Calculated properties

r2SCAN+rVV10 gives the reaction SiH3CH3(g) → SiH2CH3* + H* (dissociative adsorption; SiH2CH3 goes to the C atom and H to the Si atom) at two bonded surface atoms (bare Si and bare C) on otherwise H-covered 4H-SiC(11-20) (1.07 nm² cell) (remark: charges from the smooth valence density) an AIM charge of the reacting C atom in the transition structure of -2.65 e and an AIM charge of the reacting H atom in the transition structure of -0.76 e.
r2SCAN gives an O atom (bonded to 1 In and 3 Zn; 3.18 Å from the defect) (the lower in coupling of 2 such) at an O vacancy holding one H (charge -1; as H on metal; the missing O was bonded to 3 In and 2 Zn; nearest metals In at 1.8 Å, Zn at 2.1 Å, In at 2.3 Å, In at 2.8 Å and Zn at 2.9 Å) in amorphous indium-zinc oxide (1:2 In:Zn) (remark: such values missed their lab check; a learned potential made the glass; it may ionize in a larger cell; metals trap two of the electrons, and in HSE06 such forms are almost never as stable as charge +1) a ¹⁷O quadrupolar coupling constant C_Q of -2.05 MHz and an electric field gradient asymmetry parameter of 0.09.
r2SCAN gives ZrSi₂ (Cmcm) (C49 (axes c < a < b), relaxed uniaxial tension in the [100] direction) (remark: past the first instability in r2SCAN) an interatomic distance for the most elongated Si–Si neighbor pair under 25% tensile strain of 2.894 Å.
DD-r2SCAN gives a vacancy–silver defect pair (V_Zn–Ag_Zn) in zincite (ZnO) (total spin moment of 0 μB in the -1 charge state and 1 μB in the -2 charge state) (remark: a lower electronic state was found; such values missed their lab check) a FWHM at 0 K of the luminescence from electron capture by a centre of charge -1 of 0.40 eV and a luminescence band width at 0 K for capture of a hole by the defect with charge -2 of 0.36 eV.
detailed balance with unit sticking on r2SCAN+rVV10//rev-vdW-DF2 predicts that Cu(hfac)2 adsorbed on Al/Cu-terminated η2-CuAl(001) (axes b < c < a) (hfac: hexafluoroacetylacetonate) (remark: the same calculation in rev-vdW-DF2 missed its lab check on binding energies) has a log10(kd/s⁻¹) for desorption at 200 °C of -38.3, a log10(kd/s⁻¹) for desorption at 300 °C of -28.3 and a log10(kd/s⁻¹) for desorption at 400 °C of -21.3.
r2SCAN+rVV10//rev-vdW-DF2 predicts that the dissociation step *Pt(CH₃)₂(CO) → *Pt(CH₃)(CO) + *CH₃ on the (111) facet of Pt (remark: the same calculation in rev-vdW-DF2 missed its lab check) has an Ea from the adsorbed reactant of 0.47 eV.
r2SCAN gives a Zn atom (bonded to 4 O; 3.75 Å from the defect) at an O vacancy (charge +2; the missing O was bonded to 2 In and 2 Zn; nearest metals In at 2.4 Å, In at 2.4 Å, Zn at 2.6 Å, Zn at 3.4 Å and Zn at 3.5 Å) in amorphous In-Ga-Zn-O (In:Ga:Zn = 2:1:3) (remark: such values missed their lab check; a learned potential made the glass) a ⁶⁷Zn quadrupole coupling C_Q (eQV_zz/h) of 21.2 MHz and an electric field gradient asymmetry parameter of 0.80.
HSE06-D3(BJ)//r2SCAN+rVV10 gives the etch step (*O)SiF3 + H(g) → *O• + SiHF3(g) (H• breaking the last Si-O back bond, from the Si side; once the site has reacted with 1 HF) on (0001) face of alpha-quartz SiO₂ bearing 9.7 geminal silanols per square nanometer (supercell cross-section 1.44 nm²) (remark: not checked against measurements) a pre-reaction adsorption energy (negative = favorable) of -0.01 eV, a ΔE_rxn with reactants and products at infinite separation of 2.08 eV, an E(adsorbed products) − E(separated reactants) of 1.68 eV and an energy required to desorb the volatile reaction product of 0.40 eV.
r2SCAN gives an O atom (bonded to 3 Ga; 3.82 Å from the defect) at an O vacancy with one H 2.4 Å away (charge -1; as H on metal; the missing O was bonded to 4 Ga; the metals nearest to the vacant site are Ga at 1.2 Å, Ga at 1.5 Å, Ga at 3.2 Å, Ga at 3.4 Å and Ga at 3.4 Å) in amorphous Ga₂O₃ (a-Ga₂O₃) (remark: such values missed their lab check; a learned potential made the glass; metals trap two of the electrons) a ¹⁷O quadrupolar coupling constant C_Q of 5.68 MHz and an electric field gradient asymmetry parameter of 0.19.
HSE06 on r2SCAN geometries predicts that ZnTe (F-43m) with a substitutional indium concentration of 1.1×10²¹ cm⁻³ (6.25% of the zinc sublattice) (neutral dopant repeated periodically, cell clamped at the dopant-free r2SCAN+rVV10 lattice, SO coupling ignored) (remark: not checked against measurements; its carriers are neither clearly free nor bound) has an undoped-host L-valley offset EL − Ec of 0.398 eV.
optB88-vdW//rev-vdW-DF2 predicts that atomic N adsorbed on Mo(110) precovered with 1.7 PhEt per nm² (1.75 nm² cell, PhEt: ethylbenzene) (remark: the same calculation in rev-vdW-DF2 missed its lab check on clean surfaces; the search may have missed a lower arrangement of the layer) has a formation energy w.r.t. NH₃(g) + H₂(g) of -1.10 eV.
ωB97M-V/SMD//B3LYP-D4 gives the aqueous etch step in which H2O, aided by ethylenediamine (en), breaks the Si-O bond of the SiO₂ model cluster Si(OSiH₃)₃-OH (with 3 extra explicit water molecules and 1 M etchant, via an associative route other than the lowest route identified) (remark: this method missed its lab check) a maximum Gibbs energy rise from the reactants or any minimum to a later transition state at 25 °C of 55.6 kJ mol⁻¹.
r2SCAN+rVV10 gives an F atom (bonded to Si of the surface) of reacted hexafluorobutadiene (split into C4F5 (on Si) and F (on Si)) on F/Si(100)-(2×1) (1 ML, one F per dimer atom) (areal coverage of 0.85 per square nanometer) (remark: other products may be lower) an adsorbate–substrate bond distance d(F–Si) of 1.59 Å and a vertical offset Δz from the highest non-H atom of the pre-adsorption surface of -0.2 Å.
HSE06 gives a silicon–aluminum defect pair (Si_Hf–Al_Hf) in ferroelectric orthorhombic HfO₂ (charge 0, spin 1/2, about C1 symmetry, nucleus: Al with 5 O at 1.86 to 1.95 Å, part of the defect, 1.95 Å from the atom with the most spin) (remark: a lower, rearranged state exists; the electron may be partly the host's own; the isotropic part lacks core polarization) an isotropic component of the aluminum-27 hyperfine interaction of -26.4 MHz and a ²⁷Al dipolar hyperfine coupling b (A∥ = a_iso + 2b) of 0.85 MHz.
PBEsol on HSE06 geometries gives chromium substituting for silicon (Cr_Si) in Si₂N₂O (Cmc2₁) (charge +1, spin 1/2, about C1 symmetry, nucleus: Si with 1 O at 1.61 Å and 3 N at 1.70 to 1.77 Å, 3.0 Å from the atom with the most spin) (remark: the isotropic part lacks core polarization) an isotropic part of the ²⁹Si hyperfine tensor of -30.5 MHz and an anisotropic HF interaction constant b for ²⁹Si (defined by A∥ = a + 2b) of -2.44 MHz.
HSE06 on r2SCAN geometries predicts that GaAs (F-43m) with a substitutional hafnium concentration of 1.4×10²¹ cm⁻³ (6.25% of the gallium sublattice) (neutral dopants in a periodic supercell, undoped r2SCAN lattice parameters, without SOC) (remark: not checked against measurements) has an electron–dopant scattering potential (rms matrix element × cell volume) for states 1.11 Å⁻¹ apart and 0.41 eV from the band edge of 73 eV Å³.
PBEsol gives an isolated Mo adatom on Al(111) under 3% biaxial compressive strain (remark: the same calculation in r2SCAN+rVV10 missed its lab check on metal adatoms; the adatom is metastable, as it's lower once it enters or rearranges the surface; functionals disagree on its spin) an adsorption energy relative to the free atom (negative = bound) of -3.954 eV.
r2SCAN+rVV10 gives h-BN-like AlN with 6.25% Si and 2.08% compensating vacancies on the cation sublattice, constrained to be planar (wz (0001) in-plane lattice, ε∥ = -1%, 1 SQS, Al₄₄Si₃N₄₈) (remark: not checked against measurements) an a-axis length of 3.064 Å and a cell length c of 4.493 Å.
ωB97X-D3(BJ) gives the gas-phase ligand exchange Ti(N(CH3)2)3Cp + AlCl3 → Ti(N(CH3)2)2CpCl + Al(N(CH3)2)Cl2 a length of the reacting Ti–N bond in the first reactant of 1.91 Å, a Mayer bond order (MBO) of the reactive Ti–N bond in the first reactant of 1.00, a Hirshfeld atomic charge on titanium in reactant 1 of 0.44 e, a length of the reacting Al–Cl bond in the second reactant of 2.07 Å, a second-reactant Mayer bond order for the Al–Cl bond that undergoes reaction of 1.27 and a net atomic charge of Al in the second reactant from Hirshfeld analysis of 0.54 e.
HSE06 ΔSCF on r2SCAN geometries predicts that a Zn atom (neighbours O at 1.87, 1.90, 1.97 and 2.29 Å; nearest metal Ga at 2.91 Å) in amorphous In-Ga-Zn-O (In:Ga:Zn = 1:3:6) (undefected host, quenched structure no. 5) (remark: not checked against measurements; a learned potential made the glass) has a ΔEB(Zn 2p) with respect to the pristine-film Zn average of 0.48 eV.
LAK on r2SCAN geometries gives an O atom (bonded to 4 In; 2.74 Å from the defect) at interstitial H (charge -1; as H on metal; nearest metals In at 1.8 Å, In at 2.1 Å, In at 2.8 Å, In at 2.9 Å and In at 3.5 Å) in amorphous indium-gallium oxide (3:1 In:Ga) (remark: such values missed their lab check; a learned potential made the glass; usually not the lowest form at this charge) a ¹⁷O quadrupolar coupling constant C_Q of 2.99 MHz.
r2SCAN+rVV10 gives the band of the C-H stretch of CH3 bonded to Si (the higher in wavenumber of 2 such; one mode per cell) at the reacting site after the step SiMe3* → SiMe2* + Me* (earlier: SiMe3(NMe2) dissociates at its bond to NMe2) on bare Ru(0001) surface (supercell cross-section 1.0 nm²) (remark: the product may have lower forms) a mean bond length ⟨r⟩ of the stretching bonds of 1.095 Å and a longitudinal Cartesian force constant between the bonded atoms of 29.9 eV/Å².
optB88-vdW//rev-vdW-DF2 gives the reaction WOF4* → WF4* + O* on Si-terminated tetragonal WSi2(112) precovered with 14.5 Si per nm² (1.24 nm² cell) (remark: the same calculation in rev-vdW-DF2 missed its lab check on clean surfaces' barriers; an adsorbed state may be short-lived; the search may have missed a lower arrangement of the layer; only an estimate, as no saddle converged) an Ea from the adsorbed reactant of 0.46 eV.
HISS gives V_O near the HfSiO₄/Si(001) interface (lower Si(001)/HfSiO₄ interface (no. 2), 7.4 Å into the amorphous HfSiO₄, site bonded to 1 Hf + 1 Si) (remark: one site in one model; not converged with the cell's size; a lower structure may be missing; the same calculation in HSE06 missed its lab check) an ε(+2/0) − E_VBM, Si of 0.45 eV.
HSE06 predicts that a tin–carbon defect pair (Sn_In–C_O) in bixbyite In₂O₃ (Ia-3) (lowest-energy configuration for each charge state) (remark: the pair may not be bound; the supercell may bias an open shell's anisotropy; not checked against measurements) has a lowest principal value of the force dipole tensor at defect charge q = +2, Fermi level at the top of the valence band (positive when it dilates the crystal) of -2.0 eV, a P2 (principal elastic dipole components ordered P1 ≤ P2 ≤ P3, positive = expansive), q = +2, EF = E_VBM of 5.6 eV and a largest eigenvalue of the defect force-dipole tensor at charge +2, with the Fermi level at the valence band edge (positive when the defect expands the lattice) of 12.7 eV.
r2SCAN+rVV10 predicts that Li/Ga co-doped zinc-blende ZnO (16.7% Li and 16.7% Ga, as fractions of cation sites) (zero external stress, random alloy modelled by one Zn₃₂Li₈Ga₈O₄₈ SQS) has a mean atomic charge of Zn from Bader analysis of 1.27 e, a mean atomic charge of Ga from Bader analysis of 1.90 e, a mean atomic charge of Li from Bader analysis of 0.89 e and a mean atomic charge of O from Bader analysis of -1.31 e.
r2SCAN+rVV10 predicts that a freestanding HfO₂ membrane with (001) faces and 6 cation layers, derived from the monoclinic P21/c polymorph (dopants in the middle layers: 1 La for Hf and 1 interstitial H in a bare 2×1 cell of 53 Å²) (remark: not checked against measurements) has an average bond-vector change from doping in the 1-from-surface cation layer, both-face mean of 0.07 Å, an average bond-vector change from doping in the 2-from-surface cation layer, both-face mean of 0.12 Å and an average bond-vector change from doping in the 3-from-surface cation layer, both-face mean of 0.19 Å.
PBEsol + non-self-consistent spin-orbit coupling on rescaled r2SCAN geometries predicts that a substrate-free layer, 1.17 nm thick, parallel to the (001) plane of TaAs (I4₁md) (non-symmetric slab, 8 layers of atoms, tantalum-terminated upper face decorated with ordered fluorine adatoms (8.4 nm⁻²), at 300 K, current parallel to the less resistive <100> axis in the film plane) (remark: not checked against measurements) has a ballistic conductance per unit width G/W of 6.02 G₀/nm, a Sharvin conductance per unit area of 0.401 ×10¹⁵ S/m², a ballistic conductance per unit area normalised by its bulk value of 12.1 and a (σ/τ)/(σ/τ)_bulk at equal constant τ of 11.0.
r2SCAN with HSE06 band edges predicts that strontium substituting for indium (Sr_In) in wurtzite InN (remark: this method missed its lab check) has a maximum stable charge state, q_max of 0.00 e and a lowest stable charge state of -1 e.
DD-RSH-CAM predicts that Sn on S's site in 2H-MoS2 (P63/mmc) (remark: a charge may not be stable) has a charge-state transition level (0/+1) referenced to the VBM of 0.02 eV.
r2SCAN+rVV10 gives an Al atom (in C2H6Al; bonded to 2 C, and to 2 O of the surface) of the adsorbed product of the step AlMe3 → AlMe2* + Me* on 0.5 ML O(3-fold hollow)/W(110)-(2×1) (areal coverage of 0.88 per square nanometer) (remark: the product may have lower forms) a length of the Al–C bond of 1.95 Å, a shortest Al(adsorbate)–O(surface) bond length of 1.89 Å, a maximum Al–O bond distance to the substrate of 1.91 Å and a vertical offset Δz from the highest non-H atom of the pre-adsorption surface of 1.5 Å.
r2SCAN predicts that an extra B atom in amorphous W2N (mean over cells, without zero-point energy) (remark: not checked against measurements; a cell of the glass isn't fully settled; the settled glass's own saddles weren't calculated, which makes the barrier unsure; for H in metallic glasses such barriers are mostly above the measured ones; a learned potential made the glass) has an activation energy of permeation per B atom, w.r.t. α-rhombohedral B of 1.58 eV.